Calculated properties

compound & symmetry & method & rigidity modulus [GPa] & Young's modulus [GPa] \\
\hline
O$_{6}$V$_{2}$WZn & #146 & r2SCAN+U & 57 & 140 \\
C$_{3}$ISr & #11 & r²SCAN & 41 & 97 \\